First-principles data

## HgZn4Se2Te3 (space group R3m)
SevenNet-0 (machine-learned potential) results
volume: 28.4 Å³ per atom

## Na2H2ClF3 (space group Pm), +4.5% biaxial strain in the (001) plane
r2SCAN results
volume: 14.7 Å³ per atom

## AlGaN2 (space group Pmn21)
r2SCAN results
volume: 10.9 Å³ per atom

## Mg2YSnN (space group P4/mmm)
PET-OMat-S (machine-learned potential) results
volume: 18.8 Å³ per atom